First-principles data

BaRhAg2 [R-3m, rhombohedral] / PBEsol / mean density of states in a window of roughly ±0.2 eV centred on E_F: 0.524 states/eV per atom / mean Fermi velocity ⟨v_F⟩: 4.843 10⁵ m/s / G_VRH: 21.49 GPa / polycrystalline Young's modulus (Hill): 57.26 GPa / elastic stiffness c11: 140.6 GPa / elastic stiffness c12: 54.51 GPa
Sn2TiTe6 [C2/m, monoclinic] / vdW-DF2 / mean density of states in a window of roughly ±0.2 eV centred on E_F: 0.796 states/eV per atom
HfTaV [Imma, orthorhombic] / HISS+SOC (remark: doubtful: the cells may be in different spin or electronic states, so their differences needn't come from the stated change) / mean density of states in a window of roughly ±0.2 eV centred on E_F: 0.889 states/eV per atom
WNi2 [Cmcm, orthorhombic] / LDA / mean density of states in a window of roughly ±0.2 eV centred on E_F: 0.436 states/eV per atom
TiMoSi2 [Pmm2] / PBEsol / mean density of states in a window of roughly ±0.2 eV centred on E_F: 0.463 states/eV per atom / mean Fermi velocity ⟨v_F⟩: 5.231 10⁵ m/s / G_VRH: 81.40 GPa / polycrystalline Young's modulus (Hill): 211.7 GPa / free-carrier plasma energy averaged over all directions: 5.366 eV / product of resistivity and electron mean free path, averaged over directions: 10.53 10⁻¹⁶ Ω m²
Nb2Ru [I4/mcm, tetragonal] / r2SCAN / mean density of states in a window of roughly ±0.2 eV centred on E_F: 0.982 states/eV per atom
Pd2In3 [P-3m1, trigonal] / rMS-RPBEl / mean density of states in a window of roughly ±0.2 eV centred on E_F: 0.278 states/eV per atom
NbW4Mo [C2/m, monoclinic] / LDA / mean density of states in a window of roughly ±0.2 eV centred on E_F: 0.416 states/eV per atom
La6InPb3 [Pmm2, orthorhombic] / r2SCAN (remark: doubtful: it relaxed to a cell whose proportions differ from the given one's by over 8%) / mean density of states in a window of roughly ±0.2 eV centred on E_F: 0.896 states/eV per atom
In3Te4 [R-3m, rhombohedral], uniaxially strained by +1.5% along [1-100], zero transverse strain / rev-vdW-DF2 / mean density of states in a window of roughly ±0.2 eV centred on E_F: 0.227 states/eV per atom
CoAsTe [Pmn21, orthorhombic] / PBEsol / mean density of states in a window of roughly ±0.2 eV centred on E_F: 0.302 states/eV per atom / G_VRH: 79.99 GPa / polycrystalline Young's modulus (Hill): 197.7 GPa / product of resistivity and electron mean free path, averaged over directions: 40.97 10⁻¹⁶ Ω m² / Poisson's ratio (Voigt–Reuss–Hill average): 0.236 / longitudinal acoustic velocity (polycrystalline average): 5.347 km/s
VPtS2Se2 [P3m1, trigonal] / r²SCAN+D3(BJ)+SOC / mean density of states in a window of roughly ±0.2 eV centred on E_F: 0.399 states/eV per atom / largest atomic spin magnetic moment: 1.437 μ_B / magnitude of the largest atomic orbital magnetic moment: 0.032 μ_B
MgTaCu2 [P4/mmm, tetragonal] / LDA / mean density of states in a window of roughly ±0.2 eV centred on E_F: 0.608 states/eV per atom / mean Fermi velocity ⟨v_F⟩: 5.586 10⁵ m/s
IrPtNi2Ge2 [P4mm] / PBEsol / mean density of states in a window of roughly ±0.2 eV centred on E_F: 0.469 states/eV per atom / G_VRH: 51.16 GPa / polycrystalline Young's modulus (Hill): 142.7 GPa / elastic stiffness c11: 270.0 GPa / elastic stiffness c12: 201.4 GPa / elastic stiffness c13: 183.4 GPa
TaNbCu3Al3 [P4mm, tetragonal], (001) plane strained biaxially by -3% / r2SCAN / mean density of states in a window of roughly ±0.2 eV centred on E_F: 0.466 states/eV per atom / strain energy per atom: 19.71 meV/atom / half-trace of the in-plane stress tensor (compression negative): -7.741 GPa
Zr3STe5 [P3m1, trigonal] / rVV10 / mean density of states in a window of roughly ±0.2 eV centred on E_F: 0.288 states/eV per atom
Sc3Ag2Zn [P4/mmm], on the lattice of Sc3Ni2Zn / LDA / mean density of states in a window of roughly ±0.2 eV centred on E_F: 0.832 states/eV per atom
MgTaPt2 [P4/mmm, tetragonal] / PBEsol / mean density of states in a window of roughly ±0.2 eV centred on E_F: 0.365 states/eV per atom / mean Fermi velocity ⟨v_F⟩: 6.695 10⁵ m/s / G_VRH: 95.80 GPa / polycrystalline Young's modulus (Hill): 244.3 GPa / elastic stiffness c11: 343.0 GPa / elastic stiffness c12: 84.18 GPa
CoCuAu8 [Cmmm] / r²SCAN+rVV10 (remark: not the ground state; doubtful) / mean density of states in a window of roughly ±0.2 eV centred on E_F: 0.250 states/eV per atom
HfSnS2Te2 [P3m1, trigonal], +1% uniaxial strain parallel to [11-20] / LDA / mean density of states in a window of roughly ±0.2 eV centred on E_F: 0.242 states/eV per atom
Ti2W3 [R-3m, rhombohedral] / optB88-vdW / mean density of states in a window of roughly ±0.2 eV centred on E_F: 1.167 states/eV per atom
Ag2NiAl3 [P4/mmm, tetragonal] / PBEsol / mean density of states in a window of roughly ±0.2 eV centred on E_F: 0.229 states/eV per atom / G_VRH: 40.37 GPa / polycrystalline Young's modulus (Hill): 109.4 GPa / elastic stiffness c11: 163.8 GPa / elastic stiffness c12: 115.9 GPa / elastic stiffness c13: 111.9 GPa
KSmSe2 [R-3m, rhombohedral], external pressure of 0.5 GPa / PBEsol+SOC / mean density of states in a window of roughly ±0.2 eV centred on E_F: 2.058 states/eV per atom / largest atomic spin magnetic moment: 5.151 μ_B / magnitude of the largest atomic orbital magnetic moment: 1.978 μ_B
La4Ti2MgZnN2 [I4/mmm, tetragonal] / HSE06 / mean density of states in a window of roughly ±0.2 eV centred on E_F: 0.527 states/eV per atom / DOS spin polarization near E_F: 23.52 % / largest atomic spin magnetic moment: 0.729 μ_B
TiMoPtAl3 [Amm2, orthorhombic] / HSEsol / mean density of states in a window of roughly ±0.2 eV centred on E_F: 0.192 states/eV per atom
InScO2 [R-3m] / r²SCAN-L / mean density of states in a window of roughly ±0.2 eV centred on E_F: 0.255 states/eV per atom / mean Fermi velocity ⟨v_F⟩: 3.581 10⁵ m/s
TiSiCSn [R3m, rhombohedral] / AM05 / mean density of states in a window of roughly ±0.2 eV centred on E_F: 0.891 states/eV per atom / mean Fermi velocity ⟨v_F⟩: 1.989 10⁵ m/s / DOS spin polarization near E_F: 4.86 % / largest atomic spin magnetic moment: 0.291 μ_B
InGa2Sn [P4/mmm, tetragonal] / r2SCAN / mean density of states in a window of roughly ±0.2 eV centred on E_F: 0.422 states/eV per atom
W3S2Se4 [P3m1, trigonal], constrained to the Pt3S2Se4 lattice / r²SCAN+rVV10 / mean density of states in a window of roughly ±0.2 eV centred on E_F: 0.536 states/eV per atom
AuZn3 [P63/mmc, hexagonal] / LDA / mean density of states in a window of roughly ±0.2 eV centred on E_F: 0.227 states/eV per atom
HfSe [P63/mmc], on the lattice of TiSe / AM05+SOC / mean density of states in a window of roughly ±0.2 eV centred on E_F: 0.300 states/eV per atom
Zr2Zn3Ga [Pmm2] / PBEsol / mean density of states in a window of roughly ±0.2 eV centred on E_F: 0.518 states/eV per atom / G_VRH: 83.64 GPa / polycrystalline Young's modulus (Hill): 203.9 GPa / free-carrier plasma energy averaged over all directions: 3.435 eV / product of resistivity and electron mean free path, averaged over directions: 16.67 10⁻¹⁶ Ω m² / Poisson's ratio (Voigt–Reuss–Hill average): 0.219